{"formula": "Cs3MoN3", "sg": "C2/m", "xc": "DFT (r2SCAN)", "density [g/cm³]": 4.97, "energy above competing phases [meV/atom]": 19, "cohesive energy [eV/atom]": 3.60}
{"formula": "Ni6Ga2B", "sg": "Fm-3m", "xc": "DFT (r2SCAN)", "density [g/cm³]": 8.64, "energy above competing phases [meV/atom]": 20, "cohesive energy [eV/atom]": 4.73, "states at Fermi level [per eV per atom]": 0.53}
{"formula": "UCrB4", "sg": "P6/mmm", "xc": "DFT (PBE)", "density [g/cm³]": 9.98, "energy above competing phases [meV/atom]": 89, "cohesive energy [eV/atom]": 6.40, "states at Fermi level [per eV per atom]": 0.72}
{"formula": "BaPdAl", "sg": "P2_13", "xc": "DFT (r2SCAN)", "density [g/cm³]": 5.40, "energy above competing phases [meV/atom]": 2, "cohesive energy [eV/atom]": 3.89, "states at Fermi level [per eV per atom]": 0.64}
{"formula": "NaPdH", "sg": "P4/mmm", "xc": "DFT (r2SCAN)", "density [g/cm³]": 5.25, "energy above competing phases [meV/atom]": 50, "cohesive energy [eV/atom]": 2.74, "states at Fermi level [per eV per atom]": 0.13}
{"formula": "ZnCl2", "sg": "Pna2_1", "xc": "r²SCAN+D4", "density [g/cm³]": 3.05, "energy above competing phases [meV/atom]": -745, "measured": "density 2.98 g/cm³ (δ, calculated from lattice parameters)"}
{"formula": "Ba9Ca3La4Sb12", "sg": "R3", "xc": "r²SCAN+rVV10", "density [g/cm³]": 5.43, "cohesive energy [eV/atom]": 4.11}
{"formula": "PdAgCd2", "sg": "Fm-3m", "xc": "DFT (PBEsol)", "density [g/cm³]": 10.57, "states at Fermi level [per eV per atom]": 0.30}
{"formula": "PtTe2", "sg": "P-3m1", "xc": "rev-vdW-DF2", "density [g/cm³]": 9.94, "energy above competing phases [meV/atom]": -74, "states at Fermi level [per eV per atom]": 0.46, "measured": "density 9.8 g/cm³ (CdI2 type, single crystal, slightly Pt-deficient, trace S, hydrostatic weighing)"}
{"formula": "Tl2In2SeS3", "sg": "P-3m1", "xc": "r²SCAN+rVV10", "density [g/cm³]": 6.90, "energy above competing phases [meV/atom]": 11, "cohesive energy [eV/atom]": 3.43}
{"formula": "TlGeIBr2", "sg": "Cm", "xc": "optB86b-vdW", "density [g/cm³]": 5.21, "energy above competing phases [meV/atom]": 57}
{"formula": "CoSbTe", "sg": "Pmn21", "xc": "DFT (r2SCAN)", "density [g/cm³]": 8.16, "energy above competing phases [meV/atom]": -21, "cohesive energy [eV/atom]": 3.36, "states at Fermi level [per eV per atom]": 0.22, "measured": "CoSbTe (marcasite type, Pnnm): density 8.11 g/cm³ (298 K, X-ray density)"}